At the DFT-r2SCAN level, Ba3Pd2In4 (C2/m) shows a nearest-neighbour Pd–In distance of 2.78 Å, a nearest-neighbour Ba–Pd distance of 3.43 Å and a nearest-neighbour Ba–In distance of 3.48 Å. According to DFT-r2SCAN, BaMgSi (P4/nmm) has a shear modulus of 25.5 GPa, an elastic modulus (E) of 62.0 GPa, a Poisson's ratio of 0.21, a crystallographic density D_x of 3.70 g/cm^3, a bulk modulus under hydrostatic loading of 35.9 GPa and a universal anisotropy index A^U of 0.57. As measured, it has a density of 3.76 g/cm³ (anti-PbFCl type, from cell volume, X-ray).